First-principles data

orthorhombic Pb2Sn4TeSSe4 (Cmmm, orthorhombic) was studied in PET-MAD-S 1.6 (machine-learned potential), where its energy of formation equals -0.5 eV per atom. Within r2SCAN meta-GGA, rhombohedral SrY4Se5 (R-3m, rhombohedral) is found to have a density of states within about 0.4 eV of the Fermi level of 0.397 states/eV per atom.